Computed values

trigonal Fe-Mo compound FeMo2 (No. 164), P-3m1 order with 42% unlike pairs / GGA-PBEsol / net magnetic moment: 0.70 μB per atom
orthorhombic Mn-Fe-Pt-Ni compound MnFePtNi (No. 47), +1.6% biaxial strain in the (010) plane / WC / net magnetic moment: 1.75 μB per atom
C15 ZrMn2 (Fd-3m) / GGA-PBE / net magnetic moment: 0.49 μB per atom
iron iodide (FeI2), two-dimensional crystal / MS2 / net magnetic moment: 1.33 μB per atom
trigonal hafnium zirconium vanadium nitride (HfZrVN3) (No. 164) / GGA-PBE / net magnetic moment: 0.12 μB per atom
monoclinic manganese silver oxide (Mn3AgO6) (No. 9) / r²SCAN / net magnetic moment: 1.00 μB per atom
cubic Laves phase Co2Ta, on the lattice of ZrCo2 / GGA-PBE / net magnetic moment: 0.17 μB per atom
monoclinic copper manganese vanadium selenide (CuMnV2Se7) (No. 5), on the lattice of CuMnV2S7 / vdW-DF-C09 / net magnetic moment: 0.33 μB per atom
FeCr2InO4I4, two-dimensional crystal / HSE (remark: not the ground state) / net magnetic moment: 0.92 μB per atom
cubic yttrium cobalt titanium oxide (Y2CoTiO6) (No. 225), on the lattice of La2CoTiO6 / rev-vdW-DF2+U / net magnetic moment: 0.09 μB per atom
GdAgS2 (R3m), -3.6% biaxial strain in the (0001) plane, other dimensions held / GGA-PBE / net magnetic moment: 1.75 μB per atom
rhombohedral Co-Pd compound CoPd (No. 166), +0.75% biaxial strain in the (10-10) plane / GGA-PBE / net magnetic moment: 1.10 μB per atom [observed: unstrained CoPd (phase not stated): saturation moment per atom = 1.16 μB]
rhombohedral Ru-Co compound RuCo3 (No. 166) / GGA-PBEsol / net magnetic moment: 1.03 μB per atom
rhombohedral sodium gadolinium bromide (Na3GdBr6) (No. 146), +1.5% uniaxial strain along [0001] / GGA-PBE / net magnetic moment: 0.70 μB per atom
rhombohedral Bi2MnSe4 / LDA / net magnetic moment: 0.71 μB per atom
orthorhombic Mn-Fe-Co-Ni compound MnFeCoNi5 (No. 25), +2.4% biaxial strain in the (001) plane / GGA-PBE / net magnetic moment: 1.32 μB per atom
CaCu5-type Ni5La, +3% biaxial strain in the (11-20) plane, other dimensions held / GGA-PBEsol / net magnetic moment: 0.23 μB per atom
orthorhombic hafnium vanadium selenide (HfVSe4) (No. 65) / HSE / net magnetic moment: 0.21 μB per atom
rhombohedral bismuth iron oxide (BiFeO3) (No. 161), spins ferromagnetic / r²SCAN / net magnetic moment: 0.96 μB per atom [observed: BiFeO3 (perovskite): saturation moment per atom = 0.01 μB (in a saturating field, 5 K, weak ferromagnetism of canted antiferromagnet, epitaxial film, SQUID magnetometry)]
cobalt chloride (CoCl2), two-dimensional crystal, -1.5% uniaxial strain along a shortest lattice vector / HSE03 / net magnetic moment: 1.00 μB per atom
K4Mn2O5 (P21/c) / PBE+U / net magnetic moment: 0.73 μB per atom
trigonal Fe-Mn compound Fe5Mn (No. 164) / GGA-PBE / net magnetic moment: 0.89 μB per atom
monoclinic chromium iron nickel oxide (CrFeNi4O8) (No. 12) / r²SCAN / net magnetic moment: 0.43 μB per atom
antiperovskite ZnNi3N, on the lattice of Ni3ZnC / rSCAN / net magnetic moment: 0.00 μB per atom
CrTi4NbN6 (P-3m1), -1% uniaxial strain along [0001] / GGA-PBEsol (remark: doubtful) / net magnetic moment: 0.17 μB per atom
Mg3CoSi2O8 (Pmc21) / GGA-PBEsol / net magnetic moment: 0.21 μB per atom
rhombohedral HfCrCN (No. 160) / GGA-PBE (remark: not the ground state) / net magnetic moment: 0.57 μB per atom
EuPbTe2 (R-3m), -0.8% uniaxial strain along [0001] / GGA-PBE / net magnetic moment: 1.75 μB per atom
tetragonal hafnium vanadium nitride (HfVN2) (No. 123) / r²SCAN (remark: not the ground state) / net magnetic moment: 0.53 μB per atom
monoclinic hafnium titanium vanadium oxide (HfTi2VO8) (No. 3), +1.6% biaxial strain in the (010) plane / r²SCAN / net magnetic moment: 0.08 μB per atom
rhombohedral Ta-Fe compound Ta7Fe6 (No. 166), spins alternating (0001) planes / GGA-PBE / net magnetic moment: 0.00 μB per atom
tetragonal Fe-Co-Pd compound Fe5Co4Pd (No. 83) / r²SCAN / net magnetic moment: 2.26 μB per atom